Simulation summary

vdW-DF-cx run on Pd₄AuIn (C2/m, #12) finished: average DOS within approximately ±0.2 eV of the Fermi level = 0.483 states/eV per atom
PET-OMat-S (machine-learned potential) run on InGa₇Sb₈ (F4̄3m, #216) finished: compression modulus = 40 GPa
SOGGA run on Ga₂InN₂As (P3m1, #156) finished: formation enthalpy = -0.07 eV/atom
HSE06 run on Bi₂GeO₅ (Cmc2₁, #36), (100) in-plane biaxial strain of +1.5%, no out-of-plane cell relaxation finished: theoretical direct band gap = 3.768 eV [measured: Bi2GeO5 (orthorhombic, Cmc21): optical gap = 3.35 eV (powder, nanostructure, from absorption edge near 370 nm, nanosheet microflowers, UV-vis diffuse reflectance)]
HSE06 run on MgAg₂ZrSe₄ (I4̄2m, #121) (remark: without LO-TO splitting) finished: ω_max(Γ) = 267 1/cm
PBEsol run on BeHg3S4 (P-43m) finished: polycrystalline longitudinal elastic wave velocity vl = 3.761 km s⁻¹, polycrystalline transverse sound velocity = 1.815 km s⁻¹, ΘD (elastic) = 216.5 K
HSE06 run on TiVC (P21/m) finished: mean atomic volume = 11.6 A^3/atom
PBEsol run on Al₆P₂AsSb₃ (P3m1, #156), -1.5% equibiaxial strain in (112̄0) finished: lowest zone-center optical phonon frequency (negative if imaginary) = 32.48 1/cm